First-principles data

Y2TiPd9 (P4/mmm, #123) by optB86b-vdW => DOS within ~0.4 eV of E_F 0.515 states/eV per atom
SrCa2LaIr (P4/mmm, #123), neutral Ca-on-Sr antisite (CaSr), calculated in a cell of 30 atoms by vdW-DF => DOS within ~0.4 eV of E_F 0.691 states/eV per atom
PbGeSn4S4TeSe (Cm, #8) by PBEsol => formation energy per atom -0.36 eV/atom
Ba2BiTaO6 (C2/m), Cr substituting for Bi, 1 in 4 by optPBE-vdW (remark: doubtful: it includes the strain energy of another functional's geometry) => substitution energy E_sub -1.32 eV
Mn2CoAl (F-43m, #216), W incorporated on the Mn sublattice (WMn) (next to 4 Co and 4 Mn), sublattice concentration 1/16 by PET-OMat-S (machine-learned potential) => substitution energy E_sub -0.09 eV
Sr4RuFe3O12 (P4/mmm, #123) by PBEsol (remark: doubtful: the cells may be in different spin or electronic states, so their differences needn't come from the stated change) => DOS within ~0.4 eV of E_F 0.463 states/eV per atom, near-E_F spin polarization 16.06 %
ordered LaIn0.5Ga0.5 (P4/mmm, #123) by HSE06 => DOS within ~0.2 eV of E_F 0.401 states/eV per atom, mean magnitude of the group velocity on the Fermi surface 4.800 10⁵ m/s
Mg2TiIr5B2 (P4/mbm, #127), Ag incorporated on the Ir sublattice (AgIr) (4-fold site), sublattice concentration 1/20 by r2SCAN+SOC => DOS within ~0.4 eV of E_F 0.194 states/eV per atom